First-principles data

Mg2Ag2Al (I4mm) by DFT (r2SCAN) -> magnetic moment per atom 0.0 μ_B/atom
CsAsO₂ (Pc) by DFT (r2SCAN) -> magnetic moment per atom 0.0 μ_B/atom
CaSn₃F₈ (Ia3̄) by r²SCAN+rVV10 -> magnetic moment per atom 0.0 μ_B/atom
Be(SeCN)₂ (Fdd2) by r²SCAN+rVV10 -> magnetic moment per atom 0.0 μ_B/atom
Cs₄PbSe₃ (Amm2) by DFT (PBE) -> magnetic moment per atom 0.0 μ_B/atom
Pr6O8Se (P-31m) by DFT (r2SCAN) (remark: 4f moments left out) -> magnetic moment per atom 0.0 μ_B/atom
CrB-type YSi by DFT (PBEsol) -> magnetic moment per atom 0.0 μ_B/atom
GeTe (Pmc21) by r²SCAN+D4 -> magnetic moment per atom 0.0 μ_B/atom
perovskite KCuF3 (I4/mcm) by r²SCAN+rVV10 -> magnetic moment per atom 0.0 μ_B/atom
BaIrTlH6 (F-43m) by DFT (r2SCAN) -> magnetic moment per atom 0.0 μ_B/atom
Nb3AuZn (P213) by DFT (r2SCAN) -> magnetic moment per atom 0.0 μ_B/atom
LiMg₂Sn (I4/mmm) by DFT (r2SCAN) -> magnetic moment per atom 0.0 μ_B/atom